{"compound": "a 3-atom Ti cluster on monolayer WS2", "system": "lowest form found, unreacted with the surface", "method": "r2SCAN+rVV10", "remark": "this method missed its lab check; rests on an intact structure that is metastable against reacting with the surface", "E_b/n relative to isolated adatoms (positive = attractive) [eV]": 1.28, "adatom detachment energy (one atom, final state an isolated adatom) [eV]": 2.71, "E_f/atom, referenced to the bulk metal [eV]": 1.73, "binding energy per atom relative to free atoms (positive = bound) [eV]": 3.14}
{"compound": "Sn_4 cluster on low-cristobalite SiO2(101) with 4.9 single silanol groups per square nanometre", "system": "lowest-lying isomer found, unreacted with the support", "method": "DFT (PBEsol)", "remark": "the same calculation in r2SCAN+rVV10 missed its lab check", "E_b/n relative to isolated adatoms (positive = attractive) [eV]": 1.91, "energy cost of dividing into two surface-bound clusters with 2 and 2 atoms [eV]": 4.06}
{"compound": "Au_3 cluster adsorbed on a freestanding MoS2 monolayer with a top-side S vacancy concentration of 1/16", "system": "lowest-lying isomer found, unreacted with the support", "method": "rev-vdW-DF2", "remark": "the same calculation in r2SCAN+rVV10 missed its lab check; each separated part has a vacancy of its own", "E_b/n relative to isolated adatoms (positive = attractive) [eV]": -0.38, "adatom detachment energy (one atom, final state an isolated adatom) [eV]": -0.63}
{"compound": "Ta_6 cluster on α-Al2O3(0001) hydroxylated with 15.3 bridging OH per nm²", "system": "lowest-lying isomer found, unreacted with the support", "method": "r2SCAN+rVV10", "remark": "this method missed its lab check; rests on an intact structure that is metastable against reacting with the surface", "E_b/n relative to isolated adatoms (positive = attractive) [eV]": 3.75, "adatom detachment energy (one atom, final state an isolated adatom) [eV]": 4.69, "E_f/atom, referenced to the bulk metal [eV]": 3.06, "binding energy per atom relative to free atoms (positive = bound) [eV]": 5.25, "energy cost of dividing into two surface-bound clusters with 4 and 2 atoms [eV]": 6.53, "energy cost of dividing into two surface-bound clusters with 3 and 3 atoms [eV]": 7.44}
{"compound": "a 6-atom Pt cluster on Mo(110)", "system": "lowest form found, unreacted with the surface", "method": "r2SCAN+rVV10", "remark": "this method missed its lab check", "E_b/n relative to isolated adatoms (positive = attractive) [eV]": 0.20, "adatom detachment energy (one atom, final state an isolated adatom) [eV]": 0.30, "E_f/atom, referenced to the bulk metal [eV]": -0.76, "binding energy per atom relative to free atoms (positive = bound) [eV]": 6.87, "energy cost of dividing into two surface-bound clusters with 4 and 2 atoms [eV]": 0.56, "energy cost of dividing into two surface-bound clusters with 3 and 3 atoms [eV]": 0.58}
{"compound": "Al_2/θ-TaN(0001) with 1 ML NH occupying the next N sites", "system": "lowest-lying isomer found, unreacted with the support", "method": "RPBE", "remark": "the same calculation in r2SCAN+rVV10 missed its lab check; an idealized termination", "E_b/n relative to isolated adatoms (positive = attractive) [eV]": -0.33, "adatom detachment energy (one atom, final state an isolated adatom) [eV]": -0.67, "E_f/atom, referenced to the bulk metal [eV]": 0.53, "binding energy per atom relative to free atoms (positive = bound) [eV]": 2.63}
{"compound": "3-atom Ru cluster on chlorinated monoclinic HfO2(-111), with 2.3 terminal Cl and 6.9 bridging Cl per nm²", "system": "lowest-energy structure found, surface reactions included", "method": "rev-vdW-DF2", "remark": "the same calculation in r2SCAN+rVV10 missed its lab check; may include a change of the surface itself; it reacts with the surface, and a lower structure may well be missing", "E_b/n relative to isolated adatoms (positive = attractive) [eV]": 0.55, "E_f/atom, referenced to the bulk metal [eV]": 2.48, "binding energy per atom relative to free atoms (positive = bound) [eV]": 4.68}
{"compound": "Ru_3 adsorbed on pristine rutile TiO2(110)", "system": "lowest-lying isomer found, unreacted with the support", "method": "rev-vdW-DF2", "remark": "the same calculation in r2SCAN+rVV10 missed its lab check; depends on the slab's thickness", "E_b/n relative to isolated adatoms (positive = attractive) [eV]": 1.45, "adatom detachment energy (one atom, final state an isolated adatom) [eV]": 1.75, "E_f/atom, referenced to the bulk metal [eV]": 2.95, "binding energy per atom relative to free atoms (positive = bound) [eV]": 4.21}
{"compound": "a 2-atom Pt cluster on Ru(0001)", "system": "lowest form found, unreacted with the surface", "method": "RPBE", "remark": "the same calculation in r2SCAN+rVV10 missed its lab check", "E_b/n relative to isolated adatoms (positive = attractive) [eV]": 0.07, "adatom detachment energy (one atom, final state an isolated adatom) [eV]": 0.14, "E_f/atom, referenced to the bulk metal [eV]": 0.12, "binding energy per atom relative to free atoms (positive = bound) [eV]": 4.71}
{"compound": "4-atom Al cluster on single-layer hexagonal BN", "system": "lowest-lying isomer found, unreacted with the support", "method": "rev-vdW-DF2", "remark": "the same calculation in r2SCAN+rVV10 missed its lab check", "E_b/n relative to isolated adatoms (positive = attractive) [eV]": 1.29, "adatom detachment energy (one atom, final state an isolated adatom) [eV]": 1.92, "E_f/atom, referenced to the bulk metal [eV]": 1.73, "binding energy per atom relative to free atoms (positive = bound) [eV]": 1.61, "energy cost of dividing into two surface-bound clusters with 2 and 2 atoms [eV]": 2.32}
{"compound": "Cu_6 adsorbed on Si(100)-(2×1) with every dimer terminated as OH–Si–Si–H and all OH ends on the same side of the row", "system": "lowest-lying isomer found, unreacted with the support", "method": "rev-vdW-DF2", "remark": "the same calculation in r2SCAN+rVV10 missed its lab check; an atom lies within the surface; includes the cost of raising sunken adatoms to the surface; rests on an intact structure that is metastable against reacting with the surface", "E_b/n relative to isolated adatoms (positive = attractive) [eV]": 0.67, "adatom detachment energy (one atom, final state an isolated adatom) [eV]": 0.87}
{"compound": "Au_4 cluster on the clean TiN(100) surface", "system": "lowest-lying isomer found, unreacted with the support", "method": "RPBE", "remark": "the same calculation in r2SCAN+rVV10 missed its lab check; a larger cell may hold a lower, longer shape", "E_b/n relative to isolated adatoms (positive = attractive) [eV]": 0.09, "adatom detachment energy (one atom, final state an isolated adatom) [eV]": 0.42, "E_f/atom, referenced to the bulk metal [eV]": 0.30, "binding energy per atom relative to free atoms (positive = bound) [eV]": 2.15, "energy cost of dividing into two surface-bound clusters with 2 and 2 atoms [eV]": 0.81}
{"compound": "a 4-atom Au cluster on bare AlN(10-10)", "system": "lowest form found, unreacted with the surface", "method": "rev-vdW-DF2", "remark": "the same calculation in r2SCAN+rVV10 missed its lab check; a larger cell may hold a lower, longer shape", "E_b/n relative to isolated adatoms (positive = attractive) [eV]": 0.73, "adatom detachment energy (one atom, final state an isolated adatom) [eV]": 1.10, "E_f/atom, referenced to the bulk metal [eV]": 0.49, "binding energy per atom relative to free atoms (positive = bound) [eV]": 2.88, "energy cost of dividing into two surface-bound clusters with 2 and 2 atoms [eV]": 0.31}
{"compound": "homoepitaxial Rh cluster of 5 atoms on Rh(111)", "system": "lowest-lying isomer found, unreacted with the support", "method": "r2SCAN+rVV10", "remark": "this method missed its lab check; the program warned about an electronic state; the slab's magnetism may be an artefact; its magnetic state differs between methods", "E_b/n relative to isolated adatoms (positive = attractive) [eV]": 0.76, "adatom detachment energy (one atom, final state an isolated adatom) [eV]": 1.12, "E_f/atom, referenced to the bulk metal [eV]": 0.86, "binding energy per atom relative to free atoms (positive = bound) [eV]": 4.92, "energy cost of dividing into two surface-bound clusters with 3 and 2 atoms [eV]": 1.40}
{"compound": "Ru_3 cluster on the clean ZrN(100) surface", "system": "lowest-lying isomer found, unreacted with the support", "method": "r2SCAN+rVV10", "remark": "this method missed its lab check", "E_b/n relative to isolated adatoms (positive = attractive) [eV]": 0.47, "E_f/atom, referenced to the bulk metal [eV]": 1.67, "binding energy per atom relative to free atoms (positive = bound) [eV]": 5.00}
{"compound": "a 2-atom Bi cluster on Ta(110)", "system": "lowest form found, unreacted with the surface", "method": "r2SCAN+rVV10", "remark": "this method missed its lab check", "E_b/n relative to isolated adatoms (positive = attractive) [eV]": 0.03, "adatom detachment energy (one atom, final state an isolated adatom) [eV]": 0.06, "binding energy per atom relative to free atoms (positive = bound) [eV]": 4.27}
{"compound": "a 2-atom Au cluster on W(110)", "system": "lowest form found, unreacted with the surface", "method": "DFT (PBEsol)", "remark": "the same calculation in r2SCAN+rVV10 missed its lab check", "E_b/n relative to isolated adatoms (positive = attractive) [eV]": 0.03, "adatom detachment energy (one atom, final state an isolated adatom) [eV]": 0.06, "E_f/atom, referenced to the bulk metal [eV]": -0.42, "binding energy per atom relative to free atoms (positive = bound) [eV]": 4.15}
{"compound": "3-atom Ru cluster on bare Si0.5Ge0.5(100), with buckled dimers (p(2×2))", "system": "lowest-energy structure found, surface reactions included", "method": "r2SCAN+rVV10", "remark": "this method missed its lab check; may include a change of the surface itself; an atom lies within the surface; it reacts with the surface, and a lower structure may well be missing", "E_b/n relative to isolated adatoms (positive = attractive) [eV]": 1.30, "E_f/atom, referenced to the bulk metal [eV]": 0.54, "binding energy per atom relative to free atoms (positive = bound) [eV]": 6.13}
{"compound": "a 2-atom Ru cluster on β-Si3N4(0001) with 6.0 Si-H and 6.0 NH per nm²", "system": "lowest form found, including any reaction with the surface", "method": "r2SCAN+rVV10", "remark": "this method missed its lab check; it reacts with the surface, and a lower structure may well be missing", "E_b/n relative to isolated adatoms (positive = attractive) [eV]": 1.11, "E_f/atom, referenced to the bulk metal [eV]": 3.06, "binding energy per atom relative to free atoms (positive = bound) [eV]": 3.61}
{"compound": "a 5-atom Ir cluster on Ag(111)", "system": "lowest form found, unreacted with the surface", "method": "r2SCAN+rVV10", "remark": "this method missed its lab check; rests on an intact structure that is metastable against reacting with the surface", "E_b/n relative to isolated adatoms (positive = attractive) [eV]": 1.98, "adatom detachment energy (one atom, final state an isolated adatom) [eV]": 2.41, "E_f/atom, referenced to the bulk metal [eV]": 2.31, "binding energy per atom relative to free atoms (positive = bound) [eV]": 5.26, "energy cost of dividing into two surface-bound clusters with 3 and 2 atoms [eV]": 3.43}
{"compound": "a 6-atom Pt cluster on bare GaN(10-10)", "system": "lowest form found, unreacted with the surface", "method": "rev-vdW-DF2", "remark": "the same calculation in r2SCAN+rVV10 missed its lab check; a larger cell may hold a lower, longer shape", "E_b/n relative to isolated adatoms (positive = attractive) [eV]": 0.86, "adatom detachment energy (one atom, final state an isolated adatom) [eV]": 1.31, "E_f/atom, referenced to the bulk metal [eV]": 1.01, "energy cost of dividing into two surface-bound clusters with 4 and 2 atoms [eV]": 2.03, "energy cost of dividing into two surface-bound clusters with 3 and 3 atoms [eV]": 2.28}
{"compound": "a 2-atom Co cluster on bare MgO(100)", "system": "lowest form found, unreacted with the surface", "method": "r2SCAN+rVV10", "remark": "this method missed its lab check", "E_b/n relative to isolated adatoms (positive = attractive) [eV]": 0.46, "adatom detachment energy (one atom, final state an isolated adatom) [eV]": 0.91, "binding energy per atom relative to free atoms (positive = bound) [eV]": 2.05}
{"compound": "a 5-atom Pt cluster on Co(0001)", "system": "lowest form found, unreacted with the surface", "method": "r2SCAN+rVV10", "remark": "this method missed its lab check; a larger cell may hold a lower, longer shape", "E_b/n relative to isolated adatoms (positive = attractive) [eV]": 0.44, "adatom detachment energy (one atom, final state an isolated adatom) [eV]": 0.70, "E_f/atom, referenced to the bulk metal [eV]": 0.30, "binding energy per atom relative to free atoms (positive = bound) [eV]": 5.81, "energy cost of dividing into two surface-bound clusters with 3 and 2 atoms [eV]": 0.78}
{"compound": "Au6/Al(111)", "system": "lowest-lying isomer found, unreacted with the support", "method": "r2SCAN+rVV10", "remark": "this method missed its lab check; a larger cell may hold a lower, longer shape", "E_b/n relative to isolated adatoms (positive = attractive) [eV]": 0.19, "adatom detachment energy (one atom, final state an isolated adatom) [eV]": 0.28, "E_f/atom, referenced to the bulk metal [eV]": -0.07, "binding energy per atom relative to free atoms (positive = bound) [eV]": 3.89, "energy cost of dividing into two surface-bound clusters with 4 and 2 atoms [eV]": 0.35, "energy cost of dividing into two surface-bound clusters with 3 and 3 atoms [eV]": 0.32}
{"compound": "graphene with an adsorbed Pt_5 cluster", "system": "lowest-lying isomer found, unreacted with the support", "method": "DFT (PBEsol)", "remark": "the same calculation in r2SCAN+rVV10 missed its lab check", "E_b/n relative to isolated adatoms (positive = attractive) [eV]": 1.74, "adatom detachment energy (one atom, final state an isolated adatom) [eV]": 2.58, "E_f/atom, referenced to the bulk metal [eV]": 2.56, "energy cost of dividing into two surface-bound clusters with 3 and 2 atoms [eV]": 3.36}
{"compound": "Ti4/Cu(100)", "system": "lowest-lying isomer found, unreacted with the support", "method": "DFT (PBEsol)", "remark": "the same calculation in r2SCAN+rVV10 missed its lab check; its magnetic state differs between methods", "E_b/n relative to isolated adatoms (positive = attractive) [eV]": 0.80, "adatom detachment energy (one atom, final state an isolated adatom) [eV]": 1.13, "E_f/atom, referenced to the bulk metal [eV]": 0.89, "binding energy per atom relative to free atoms (positive = bound) [eV]": 4.93, "energy cost of dividing into two surface-bound clusters with 2 and 2 atoms [eV]": 1.39}
{"compound": "Ru_3 cluster on a 1T-SnS2 monolayer", "system": "lowest-lying isomer found, unreacted with the support", "method": "r2SCAN+rVV10", "remark": "this method missed its lab check; a much lower form may have been missed; rests on an intact structure that is metastable against reacting with the surface; its magnetic state differs between methods; the flat form isn't level", "E_b/n relative to isolated adatoms (positive = attractive) [eV]": -0.55, "adatom detachment energy (one atom, final state an isolated adatom) [eV]": 0.51, "E_f/atom, referenced to the bulk metal [eV]": 2.42, "binding energy per atom relative to free atoms (positive = bound) [eV]": 4.25}
{"compound": "a 3-atom Mo cluster on bare GaAs(110)", "system": "lowest form found, including any reaction with the surface", "method": "rev-vdW-DF2", "remark": "the same calculation in r2SCAN+rVV10 missed its lab check; it reacts with the surface, and a lower structure may well be missing", "E_b/n relative to isolated adatoms (positive = attractive) [eV]": 1.47, "E_f/atom, referenced to the bulk metal [eV]": 1.86, "binding energy per atom relative to free atoms (positive = bound) [eV]": 4.90}
{"compound": "2-atom Pd cluster on bare NiSi(010), in the setting Pnma, whose b is the shortest axis", "system": "lowest-energy structure found, surface reactions included", "method": "r2SCAN+rVV10", "remark": "this method missed its lab check; may include a change of the surface itself; it reacts with the surface, and a lower structure may well be missing; the thin slab distorts; the surface is metastable, as it has a lower form", "E_b/n relative to isolated adatoms (positive = attractive) [eV]": 0.02, "binding energy per atom relative to free atoms (positive = bound) [eV]": 5.36}
{"compound": "Rh2/Ir(111)", "system": "lowest-lying isomer found, unreacted with the support", "method": "r2SCAN+rVV10", "remark": "this method missed its lab check", "E_b/n relative to isolated adatoms (positive = attractive) [eV]": 0.27, "adatom detachment energy (one atom, final state an isolated adatom) [eV]": 0.54, "E_f/atom, referenced to the bulk metal [eV]": 1.03, "binding energy per atom relative to free atoms (positive = bound) [eV]": 4.76}
{"compound": "a 4-atom Ag cluster on bare Ge(100), with buckled dimers (p(2×2))", "system": "lowest form found, unreacted with the surface", "method": "HSE06+D3(BJ)//r2SCAN+rVV10", "remark": "the same calculation in r2SCAN+rVV10 missed its lab check; may include a change of the surface itself", "E_b/n relative to isolated adatoms (positive = attractive) [eV]": 0.43}
{"compound": "a 6-atom Co cluster on Pt(111)", "system": "lowest form found, unreacted with the surface", "method": "r2SCAN+rVV10", "remark": "this method missed its lab check; includes a change of the slab's own moment; the program warned about an electronic state", "E_b/n relative to isolated adatoms (positive = attractive) [eV]": 0.27, "adatom detachment energy (one atom, final state an isolated adatom) [eV]": 0.40, "binding energy per atom relative to free atoms (positive = bound) [eV]": 4.43, "energy cost of dividing into two surface-bound clusters with 4 and 2 atoms [eV]": 0.85, "energy cost of dividing into two surface-bound clusters with 3 and 3 atoms [eV]": 0.51}